Computed values

Within transition-state theory on rev-vdW-DF2//r²SCAN+rVV10, the reaction O-[C6H11]* + Ru(EtCp)2 → O-Ru(EtCp)* + [C6H11]EtCp (Ru(EtCp)2 = bis(ethylcyclopentadienyl)ruthenium) at a full inhibitor layer of 3-hexyne (bound by hexyne + H* → C6H11*; 2.8 per nm²), less one molecule per cell, on Cu native-oxide surrogate, Cu2O(100) with 5.6 bridging OH per square nanometer (1.43 nm² cell, gas at 10 Pa) (remark: not checked against measurements; from a constrained structure, not a true saddle; with estimated vibrations) is found to have a log10(k/s⁻¹) from the adsorbed state at 250 °C of -23.5. The reaction HfCp2Me2 → Hf(C5H5)2Me* + Me* (HfCp2Me2 = bis(cyclopentadienyl)dimethylhafnium) on clean Cu(111) (0.88 nm² cell, gas at 10 Pa) was studied in transition-state theory on optB88-vdW//r²SCAN+rVV10 (remark: r2SCAN+rVV10 missed its lab check on sticking probabilities; an approximate top, which may be no true saddle; an unconfirmed saddle; with estimated vibrations), where its log10(k/s⁻¹) from the adsorbed state at 250 °C equals 4.1.